Simulation summary

r2SCAN+rVV10 gives Cs₂MgH₄ (I4/mmm) a weighted surface energy γ̄ (Wulff shape) of 0.27 J m⁻², an area fraction of the dominant facet family in the Wulff shape of 51 %, a flatness of the equilibrium crystal habit of 2.06, a Wulff shape elongation of 1, a sphericity of the Wulff shape of 0.82 and a ΔEf (5 nm particle) of -0.316 eV per atom.
r²SCAN gives NaLa₃O₅ (R3̄m) a weighted surface energy γ̄ (Wulff shape) of 0.60 J m⁻², an area fraction of the dominant facet family in the Wulff shape of 60 %, a flatness of the equilibrium crystal habit of 1.78, a Wulff shape elongation of 1, a sphericity of the Wulff shape of 0.80 and a ΔEf (5 nm particle) of -3.207 eV per atom.
r²SCAN gives Hf₅O₉S (P2₁/c) a weighted surface energy γ̄ (Wulff shape) of 0.92 J m⁻², an area fraction of the dominant facet family in the Wulff shape of 52 %, a flatness of the equilibrium crystal habit of 2.42, a Wulff shape elongation of 1.13, a sphericity of the Wulff shape of 0.76 and a ΔEf (5 nm particle) of -3.462 eV per atom.
r2SCAN+rVV10 predicts that tantalum diselenide (C2/m) has a weighted surface energy γ̄ (Wulff shape) of 0.37 J m⁻², an area fraction of the dominant facet family in the Wulff shape of 46 %, a flatness of the equilibrium crystal habit of 2.35, a Wulff shape elongation of 1.08, a sphericity of the Wulff shape of 0.80 and a ΔEf (5 nm particle) of -0.842 eV per atom.
r²SCAN predicts that Cs₃KLi₂(PO₄)₂ (P2₁/m) has a weighted surface energy γ̄ (Wulff shape) of 0.22 J m⁻², an area fraction of the dominant facet family in the Wulff shape of 54 %, a flatness of the equilibrium crystal habit of 2.09, a Wulff shape elongation of 1.12, a sphericity of the Wulff shape of 0.77 and a ΔEf (5 nm particle) of -2.396 eV per atom.
r²SCAN predicts that Rb₅Mn₂O₈(O₂)₂ (P1̄) has a weighted surface energy γ̄ (Wulff shape) of 0.21 J m⁻², an area fraction of the dominant facet family in the Wulff shape of 32 %, a flatness of the equilibrium crystal habit of 1.11, a Wulff shape elongation of 1.3, a sphericity of the Wulff shape of 0.88 and a ΔEf (5 nm particle) of -1.439 eV per atom.
r²SCAN gives CsTi18Ga6C9O6 (P-31m) a weighted surface energy γ̄ (Wulff shape) of 0.60 J m⁻², an area fraction of the dominant facet family in the Wulff shape of 71 %, a flatness of the equilibrium crystal habit of 4.69, a Wulff shape elongation of 1, a sphericity of the Wulff shape of 0.62 and a ΔEf (5 nm particle) of -1.311 eV per atom.
r²SCAN predicts that Li2Ta7Se12 (P-31m) has a weighted surface energy γ̄ (Wulff shape) of 0.58 J m⁻², an area fraction of the dominant facet family in the Wulff shape of 54 %, a flatness of the equilibrium crystal habit of 2.37, a Wulff shape elongation of 1 and a ΔEf (5 nm particle) of -0.890 eV per atom.
r²SCAN gives Zr₃Si₄Se (I4̄m2) a weighted surface energy γ̄ (Wulff shape) of 0.59 J m⁻², an area fraction of the dominant facet family in the Wulff shape of 74 %, a flatness of the equilibrium crystal habit of 5.79, a Wulff shape elongation of 1, a sphericity of the Wulff shape of 0.58 and a ΔEf (5 nm particle) of -0.800 eV per atom.
r2SCAN+rVV10 predicts that Sr3IrO6 (R-3) (remark: with most of the surface rearranged) has a weighted surface energy γ̄ (Wulff shape) of 0.98 J m⁻², an area fraction of the dominant facet family in the Wulff shape of 55 %, a flatness of the equilibrium crystal habit of 1, a Wulff shape elongation of 1.16, a sphericity of the Wulff shape of 0.93 and a ΔEf (5 nm particle) of -2.184 eV per atom.
r²SCAN predicts that TiAl₂Ge (I4/mmm) has a weighted surface energy γ̄ (Wulff shape) of 1.17 J m⁻², a flatness of the equilibrium crystal habit of 1, a Wulff shape elongation of 1.05, a sphericity of the Wulff shape of 0.91 and a ΔEf (5 nm particle) of -0.231 eV per atom.
r²SCAN gives RbSc₃Zr₂N₆ (P3̄m1) (face: (0 1 4)) a weighted surface energy γ̄ (Wulff shape) of 0.89 J m⁻², an area fraction of the dominant facet family in the Wulff shape of 59 %, a flatness of the equilibrium crystal habit of 2.1, a Wulff shape elongation of 1, a sphericity of the Wulff shape of 0.77 and a ΔEf (5 nm particle) of -1.716 eV per atom.
r2SCAN+rVV10 predicts that ordered Rb₂Te₀.₅Se₀.₅ (P2₁/m) has a weighted surface energy γ̄ (Wulff shape) of 0.28 J m⁻², an area fraction of the dominant facet family in the Wulff shape of 24 %, a flatness of the equilibrium crystal habit of 1.03, a Wulff shape elongation of 1.09, a sphericity of the Wulff shape of 0.93 and a ΔEf (5 nm particle) of -1.131 eV per atom.
PBEsol gives Zr₅Cd₄ (P4/mmm) a weighted surface energy γ̄ (Wulff shape) of 1.57 J m⁻², an area fraction of the dominant facet family in the Wulff shape of 43 %, a flatness of the equilibrium crystal habit of 1, a Wulff shape elongation of 1.06, a sphericity of the Wulff shape of 0.95 and a ΔEf (5 nm particle) of 0.134 eV per atom.
r2SCAN+rVV10 gives CsAuIn₄ (P4/nmm) a weighted surface energy γ̄ (Wulff shape) of 0.29 J m⁻², an area fraction of the dominant facet family in the Wulff shape of 62 %, a flatness of the equilibrium crystal habit of 3.16, a Wulff shape elongation of 1, a sphericity of the Wulff shape of 0.74 and a ΔEf (5 nm particle) of -0.166 eV per atom.
r²SCAN predicts that Si₄O₇Te (P3̄m1) (remark: with most of the surface rearranged) has a weighted surface energy γ̄ (Wulff shape) of 0.48 J m⁻², an area fraction of the dominant facet family in the Wulff shape of 70 %, a flatness of the equilibrium crystal habit of 1, a Wulff shape elongation of 1.72, a sphericity of the Wulff shape of 0.87 and a ΔEf (5 nm particle) of -2.470 eV per atom.
r2SCAN+rVV10 gives W₂O₃(PO₄)₂ (P4₂/m) a weighted surface energy γ̄ (Wulff shape) of 0.63 J m⁻², an area fraction of the dominant facet family in the Wulff shape of 69 %, a flatness of the equilibrium crystal habit of 1, a Wulff shape elongation of 1.84, a sphericity of the Wulff shape of 0.80 and a ΔEf (5 nm particle) of -2.230 eV per atom.
r2SCAN+rVV10 gives sillenite Bi₁₂BO₂₀ a weighted surface energy γ̄ (Wulff shape) of 0.67 J m⁻², a flatness of the equilibrium crystal habit of 1, a Wulff shape elongation of 1, a sphericity of the Wulff shape of 0.97 and a ΔEf (5 nm particle) of -1.327 eV per atom.
r²SCAN predicts that Li₂Ti₂As₂O (I4/mmm) (face: (0 0 1)) has a weighted surface energy γ̄ (Wulff shape) of 0.69 J m⁻², an area fraction of the dominant facet family in the Wulff shape of 54 %, a flatness of the equilibrium crystal habit of 2.39, a Wulff shape elongation of 1, a ΔEf (5 nm particle) of -1.360 eV per atom and a {001} Wulff area fraction of 54 %.
r²SCAN predicts that GaTi₃₆O₁₈ (P3m1) has a weighted surface energy γ̄ (Wulff shape) of 0.88 J m⁻², an area fraction of the dominant facet family in the Wulff shape of 73 %, a flatness of the equilibrium crystal habit of 5.24, a Wulff shape elongation of 1, a sphericity of the Wulff shape of 0.59 and a ΔEf (5 nm particle) of -1.791 eV per atom.
r²SCAN predicts that SrCu₂SiSe₄ (I4̄2m) (face: (0 0 1)) has a weighted surface energy γ̄ (Wulff shape) of 0.33 J m⁻², a flatness of the equilibrium crystal habit of 1.36, a Wulff shape elongation of 1 and a ΔEf (5 nm particle) of -0.771 eV per atom.
r²SCAN predicts that Zr₅As₃O (P6₃/mcm) has a weighted surface energy γ̄ (Wulff shape) of 1.33 J m⁻², an area fraction of the dominant facet family in the Wulff shape of 49 %, a flatness of the equilibrium crystal habit of 1.24, a Wulff shape elongation of 1, a sphericity of the Wulff shape of 0.95 and a ΔEf (5 nm particle) of -1.350 eV per atom.
r2SCAN+rVV10 gives LaYbAsTe (P4/mmm) (face: (0 0 1)) a weighted surface energy γ̄ (Wulff shape) of 0.63 J m⁻², an area fraction of the dominant facet family in the Wulff shape of 62 %, a flatness of the equilibrium crystal habit of 1.23, a Wulff shape elongation of 1, a sphericity of the Wulff shape of 0.80 and a ΔEf (5 nm particle) of -1.612 eV per atom.
r²SCAN predicts that ScTi₃Sn₇SbO₁₆ (C2/m) has a weighted surface energy γ̄ (Wulff shape) of 0.42 J m⁻², an area fraction of the dominant facet family in the Wulff shape of 24 %, a flatness of the equilibrium crystal habit of 1.07, a Wulff shape elongation of 2.19, a sphericity of the Wulff shape of 0.85 and a ΔEf (5 nm particle) of -2.163 eV per atom.
r²SCAN gives Zr5HgCdPbB8 (P3m1) a weighted surface energy γ̄ (Wulff shape) of 0.90 J m⁻², an area fraction of the dominant facet family in the Wulff shape of 72 %, a flatness of the equilibrium crystal habit of 4.86, a Wulff shape elongation of 1, a sphericity of the Wulff shape of 0.62 and a ΔEf (5 nm particle) of -0.656 eV per atom.
r²SCAN gives KScO₂ (R3̄m) a weighted surface energy γ̄ (Wulff shape) of 0.64 J m⁻², an area fraction of the dominant facet family in the Wulff shape of 92 %, a flatness of the equilibrium crystal habit of 1, a Wulff shape elongation of 1.09, a sphericity of the Wulff shape of 0.83 and a ΔEf (5 nm particle) of -2.946 eV per atom.
r2SCAN+rVV10 gives KLa₄Ti₁₂Bi₁₈ (Cmmm) a weighted surface energy γ̄ (Wulff shape) of 0.51 J m⁻², an area fraction of the dominant facet family in the Wulff shape of 65 %, a flatness of the equilibrium crystal habit of 3.59, a Wulff shape elongation of 1.03, a sphericity of the Wulff shape of 0.70 and a ΔEf (5 nm particle) of -0.408 eV per atom.
r²SCAN predicts that BaPd₅ (P6/mmm) has a weighted surface energy γ̄ (Wulff shape) of 1.27 J m⁻², an area fraction of the dominant facet family in the Wulff shape of 30 %, a flatness of the equilibrium crystal habit of 1, a Wulff shape elongation of 1.18, a sphericity of the Wulff shape of 0.97 and a ΔEf (5 nm particle) of -0.173 eV per atom.
r²SCAN gives Sr23O22(O2)2 (P4/mmm) a weighted surface energy γ̄ (Wulff shape) of 0.33 J m⁻², an area fraction of the dominant facet family in the Wulff shape of 62 %, a flatness of the equilibrium crystal habit of 3.26, a Wulff shape elongation of 1, a sphericity of the Wulff shape of 0.68 and a ΔEf (5 nm particle) of -2.710 eV per atom.
r²SCAN gives vanadium pentoxide (P4̄m2) a weighted surface energy γ̄ (Wulff shape) of 0.39 J m⁻², an area fraction of the dominant facet family in the Wulff shape of 62 % and a Wulff shape elongation of 1.
PBEsol predicts that Cs2Rb2Ge4Ta2O15 (C2) has a weighted surface energy γ̄ (Wulff shape) of 0.34 J m⁻² and an area fraction of the dominant facet family in the Wulff shape of 70 %.
r²SCAN gives tetragonal barium tungstate a weighted surface energy γ̄ (Wulff shape) of 0.52 J m⁻², an area fraction of the dominant facet family in the Wulff shape of 41 %, a flatness of the equilibrium crystal habit of 1.18, a Wulff shape elongation of 1, a sphericity of the Wulff shape of 0.93 and a ΔEf (5 nm particle) of -2.805 eV per atom.